Calculations on substitutional Rh at the Mo site 5.0 Å below the Si-terminated (112) surface of tetragonal MoSi2 with rev-vdW-DF2 (remark: this method missed its lab check on pure metals) yield a substitution energy (Rh taken from solid Rh, Mo returned to solid Mo) of 0.46 eV.